Calculated properties

[r²SCAN] InGaZnO₄ (amorphous), O atom (bonded to 1 In, 1 Ga and 1 Zn; 2.93 Å from the defect) at interstitial H (charge -1; as a hydroxyl; nearest metals In at 2.4 Å, Zn at 2.5 Å, Ga at 2.6 Å, Zn at 2.9 Å and In at 3.0 Å) (remark: not checked against measurements; a learned potential made the glass; the structure isn't a minimum in HSE06; it may ionize in a larger cell; metals trap two of the electrons, and in HSE06 such forms are almost never as stable as charge +1; without the cell's charged background, about 0.2 eV higher per unit of positive charge; with the core hole its sign may differ): O 1s XPS binding energy shift (initial-state approximation) referenced to the mean of all O sites in the defect-free film = -0.34 eV, O 1s binding energy shift in the initial-state approximation, relative to the same atom without the defect = 0.20 eV